TiO₂ (anatase, (101) surface, no adsorbates), ordered monolayer of the phosphonic acid C4H11O3P (R-PO(OH)2 → RPO3H* + H*, R = butyl, H* on a surface anion), 5.17 molecules/nm², 2 per cell
functional: rev-vdW-DF2
remark: protons moved, so the layer isn't quite the equation's product
number of gauche torsions along the tails, N_g: 0 per cell
average number of bonds formed with the substrate: 1 per molecule
bond length ⟨r(O_mol–Ti_surf)⟩: 2.06 angstrom

bare (100)-oriented copper surface, ordered monolayer of the phosphonic acid C12H27O3P (R-PO(OH)2 → RPO3H* + ½ H2, R = dodecyl), 3.94 molecules/nm², 1 per cell
functional: rev-vdW-DF2
number of gauche torsions along the tails, N_g: 0 per cell
average number of bonds formed with the substrate: 3 per molecule
bond length ⟨r(O_mol–Cu_surf)⟩: 2.12 angstrom

bare monoclinic HfO2(001), ordered monolayer of the phosphonic acid C18H39O3P (R-PO(OH)2 → RPO3H* + H*, R = octadecyl, H* on a surface anion), 3.79 molecules per nm², 1 per cell
functional: rev-vdW-DF2
number of gauche torsions along the tails, N_g: 0 per cell
average number of bonds formed with the substrate: 3 per molecule
bond length ⟨r(O_mol–Hf_surf)⟩: 2.29 angstrom

bare (110)-oriented molybdenum surface, ordered monolayer of the alkyne C6H10 (R-C≡CH → RCC* + ½ H2, R = butyl), 4.09 molecules/nm², 2 per cell
functional: rev-vdW-DF2
number of gauche torsions along the tails, N_g: 0 per cell
average number of bonds formed with the substrate: 6 per molecule
bond length ⟨r(C_mol–Mo_surf)⟩: 2.22 angstrom

bare (0001)-oriented ruthenium surface, ordered monolayer of the sulfonic acid C8H18O3S (R-SO3H → RSO3* + ½ H2, R = octyl), 3.97 molecules/nm², 1 per cell
functional: rev-vdW-DF2
number of gauche torsions along the tails, N_g: 0 per cell
average number of bonds formed with the substrate: 3 per molecule
bond length ⟨r(O_mol–Ru_surf)⟩: 2.22 angstrom

bare monoclinic WO3(001), ordered monolayer of the carboxylic acid C11H5F17O2 (R-COOH → RCOO* + H*, R = 1H,1H,2H,2H-perfluorodecyl, H* on a surface anion), 3.69 molecules per nm², 2 per cell
functional: rev-vdW-DF2
remark: protons moved, so the layer isn't quite the equation's product
number of gauche torsions along the tails, N_g: 0 per cell
average number of bonds formed with the substrate: 1 per molecule
bond length ⟨r(O_mol–W_surf)⟩: 2.23 angstrom

bare α-Al2O3(0001), ordered monolayer of the thiol C11H24S (R-SH → RS* + H*, R = undecyl, H* on a surface anion), 5.11 molecules per nm², 1 per cell
functional: rev-vdW-DF2
number of gauche torsions along the tails, N_g: 0 per cell
average number of bonds formed with the substrate: 1 per molecule
bond distance between the adsorbate S and the surface Al: 2.22 angstrom

bare (111)-oriented gold surface, ordered monolayer of the carboxylic acid C5H10O2 (R-COOH → RCOO* + ½ H2, R = butyl), 3.92 molecules/nm², 2 per cell
functional: rev-vdW-DF2
remark: without the herringbone reconstruction
number of gauche torsions along the tails, N_g: 0 per cell
average number of bonds formed with the substrate: 2 per molecule
bond length ⟨r(O_mol–Au_surf)⟩: 2.24 angstrom

bare (110)-oriented tungsten surface, ordered monolayer of the phosphonic acid C4H11O3P (R-PO(OH)2 → RPO3* + H2, R = butyl), 3.54 molecules/nm², 1 per cell
functional: rev-vdW-DF2
number of gauche torsions along the tails, N_g: 0 per cell
average number of bonds formed with the substrate: 3 per molecule
bond length ⟨r(O_mol–W_surf)⟩: 2.07 angstrom

bare TiN(100), ordered monolayer of the amine C18H39N (R-NH2 → RNH2*, R = octadecyl), 3.2 molecules per nm², 2 per cell
functional: rev-vdW-DF2
number of gauche torsions along the tails, N_g: 0 per cell
average number of bonds formed with the substrate: 1 per molecule
bond length ⟨r(N_mol–Ti_surf)⟩: 2.31 angstrom

H-terminated Si(111) (one H per surface Si atom), ordered monolayer of the alkene C20H40 (Si-H* + R-CH=CH2 → Si-CH2CH2R*, R = octadecyl), 3.91 molecules/nm², 2 per cell
functional: rev-vdW-DF2
number of gauche torsions along the tails, N_g: 0 per cell
average number of bonds formed with the substrate: 1 per molecule
bond length ⟨r(C_mol–Si_surf)⟩: 1.92 angstrom

bare (111)-oriented silver surface, ordered monolayer of the carboxylic acid C13H26O2 (R-COOH → RCOO* + ½ H2, R = dodecyl), 5.56 molecules/nm², 2 per cell
functional: rev-vdW-DF2
number of gauche torsions along the tails, N_g: 0 per cell
average number of bonds formed with the substrate: 2.5 per molecule
bond length ⟨r(O_mol–Ag_surf)⟩: 2.32 angstrom